First-principles data

Formula; Space group; Case; Functional; Remark; Result; experiment
Al6Co5Rh; P4/mmm; -; LDA; doubtful; density of states N(E) averaged over approximately E_F ± 0.4 eV 0.407 states/eV per atom; -
ReMo3S8; Pmm2; -; r²SCAN+rVV10; -; density of states N(E) averaged over approximately E_F ± 0.4 eV 0.257 states/eV per atom; -
Pb9Sn4Si3; P3m1; -; MS2; -; density of states N(E) averaged over approximately E_F ± 0.4 eV 0.292 states/eV per atom; -
Ta3Nb3CN5; Cm; -1.6% biaxial strain in the (001) plane; PBEsol; -; "density of states N(E) averaged over approximately E_F ± 0.4 eV 0.263 states/eV per atom; total energy per atom referenced to zero strain 12.56 meV per atom; average in-plane stress (σ_xx + σ_yy)/2 (tensile > 0) -12.06 GPa"; -
SrYCoO4; Cmmm; Amm2 order with 67% unlike pairs; vdW-DF-cx; doubtful; "density of states N(E) averaged over approximately E_F ± 0.4 eV 0.331 states/eV per atom; spin polarisation near the Fermi level -6.08 %; maximum spin magnetic moment on a single atom 0.072 μ_B"; -
HfV4C3; P63/mmc; +2% uniaxial strain along [0001]; r²SCAN; -; "density of states N(E) averaged over approximately E_F ± 0.4 eV 0.670 states/eV per atom; total energy per atom referenced to zero strain 4.584 meV per atom; uniaxial stress (tension positive) 6.592 GPa"; -
Pt2MoTaSe8; P-6m2; -; r²SCAN+rVV10; -; density of states N(E) averaged over approximately E_F ± 0.4 eV 0.512 states/eV per atom; -
InB2N3; P-6m2; fixed GaB2N3 cell; PBEsol+D3; -; density of states N(E) averaged over approximately E_F ± 0.4 eV 0.325 states/eV per atom; -
PtSTe; P21/m; -; LDA; -; density of states N(E) averaged over approximately E_F ± 0.4 eV 0.307 states/eV per atom; -
CuAl2-type Sn2Fe; -; spin-polarized, FM; PBEsol; -; "density of states N(E) averaged over approximately E_F ± 0.4 eV 0.630 states/eV per atom; spin polarisation near the Fermi level -33.60 %; maximum spin magnetic moment on a single atom 1.576 μ_B"; Sn2Fe (C16 (CuAl2 type), I4/mcm): ordered moment = 1.64 μB (for Fe, 5 K)
Ga2Ni9Nb; P4/mmm; +1% (001) biaxial strain; PBEsol; doubtful: the average over energy may be far from the value at the Fermi level itself, and can even change the other way; density of states N(E) averaged over approximately E_F ± 0.4 eV 0.543 states/eV per atom; -
AlV4C3 MAX phase; -; -; PBE; -; density of states N(E) averaged over approximately E_F ± 0.4 eV 0.421 states/eV per atom; -
ordered Zr0.25Ti0.75Si2; Amm2; -0.75% axial strain in the [100] direction; r²SCAN; doubtful: the average over energy may be far from the value at the Fermi level itself, and can even change the other way; density of states N(E) averaged over approximately E_F ± 0.4 eV 0.266 states/eV per atom; -
NbTa2PS10; Pmm2; at 1.5 gigapascals; r²SCAN; doubtful: the cells may differ in a second way, such as a distortion that only some of them made, so their differences needn't come from the stated change; density of states N(E) averaged over approximately E_F ± 0.4 eV 0.376 states/eV per atom; -
ordered WGe0.25Si1.75; Amm2; at 8 gigapascals; r²SCAN; -; density of states N(E) averaged over approximately E_F ± 0.4 eV 0.097 states/eV per atom; -
ordered RuNi3Ge0.5Si1.5; Pm; -; AM05; -; density of states N(E) averaged over approximately E_F ± 0.4 eV 0.631 states/eV per atom; -
ZrCaC4; P2/m; P-1 ordered phase, 67% dissimilar pairs; PBEsol; -; "density of states N(E) averaged over approximately E_F ± 0.4 eV 0.257 states/eV per atom; ΔE relative to the C2/m configuration 92.98 meV per atom"; -
Ti2WHfO8; Pmm2; (001) in-plane biaxial strain of +1.5%, no out-of-plane cell relaxation; r²SCAN; -; density of states N(E) averaged over approximately E_F ± 0.4 eV 0.151 states/eV per atom; -
MoW2NbS8; P3m1; at 2 gigapascals; rVV10; doubtful; density of states N(E) averaged over approximately E_F ± 0.4 eV 0.187 states/eV per atom; -
TiPtSi; Pnma; on the lattice of ZrPtSi; r²SCAN; -; density of states N(E) averaged over approximately E_F ± 0.4 eV 0.480 states/eV per atom; -
Mn3InC; Pm-3m; spins alternating (111) planes; AM05; -; "density of states N(E) averaged over approximately E_F ± 0.4 eV 0.957 states/eV per atom; maximum spin magnetic moment on a single atom 1.628 μ_B; energy relative to the FM-initialized state 18.93 meV per Mn atom"; -
Co8MoNbTa2; P3m1; -1.6% axial strain in the [0001] direction; PBEsol; -; "density of states N(E) averaged over approximately E_F ± 0.4 eV 1.473 states/eV per atom; spin polarisation near the Fermi level -10.29 %; maximum spin magnetic moment on a single atom 1.079 μ_B"; -
AlInB2Sb4; P-4m2; -2% biaxial strain in the (110) plane; PBE; -; "density of states N(E) averaged over approximately E_F ± 0.4 eV 0.125 states/eV per atom; total energy per atom referenced to zero strain 6.415 meV per atom; average in-plane stress (σ_xx + σ_yy)/2 (tensile > 0) -2.118 GPa"; -
NiO; P4/nmm; -; rev-vdW-DF2; -; "density of states N(E) averaged over approximately E_F ± 0.4 eV 0.861 states/eV per atom; max. Γ phonon freq. (computed cell) 608.0 cm⁻¹"; -
Mo2CsSe6; Fd-3m; -; LDA; -; density of states N(E) averaged over approximately E_F ± 0.4 eV 0.854 states/eV per atom; -
W5Te8; P-3m1; -; PBEsol; -; density of states N(E) averaged over approximately E_F ± 0.4 eV 0.728 states/eV per atom; -
VTa5C6; P-3m1; -; vdW-DF-cx; -; density of states N(E) averaged over approximately E_F ± 0.4 eV 0.363 states/eV per atom; -
VNbO4; P-421m; -1.6% biaxial strain in the (110) plane; PBEsol; -; "density of states N(E) averaged over approximately E_F ± 0.4 eV 0.372 states/eV per atom; spin polarisation near the Fermi level 64.41 %; maximum spin magnetic moment on a single atom 1.580 μ_B; total energy per atom referenced to zero strain 10.80 meV per atom; average in-plane stress (σ_xx + σ_yy)/2 (tensile > 0) -10.01 GPa"; -
MgCuO2; P4/mmm; fixed CuMnO2 cell; PBE; -; "density of states N(E) averaged over approximately E_F ± 0.4 eV 0.391 states/eV per atom; maximum spin magnetic moment on a single atom 0.000 μ_B"; -
ordered PtSe0.5Te1.5; C2/m; -; r²SCAN; -; density of states N(E) averaged over approximately E_F ± 0.4 eV 0.298 states/eV per atom; -
Ti4NbZr3Si8; Pmm2; +1.6% (010) biaxial strain; PBE; -; "density of states N(E) averaged over approximately E_F ± 0.4 eV 0.598 states/eV per atom; total energy per atom referenced to zero strain 3.132 meV per atom; average in-plane stress (σ_xx + σ_yy)/2 (tensile > 0) 2.040 GPa"; -
Ni2IrCoSi8; R-3m; +2% axial strain in the [0001] direction; PBEsol; -; "density of states N(E) averaged over approximately E_F ± 0.4 eV 0.213 states/eV per atom; total energy per atom referenced to zero strain 3.744 meV per atom; uniaxial stress (tension positive) 4.215 GPa"; -